Computed values

Compound, Symmetry, Method, Remark, Formation energy referenced to the Cm phases of Si2GeSn and Si2CSn [meV/atom]
ordered Si3Ge0.5Sn1.5C, "Cm, #8", rev-vdW-DF2, doubtful: the cell and its end members may not have kept one structure, 101.7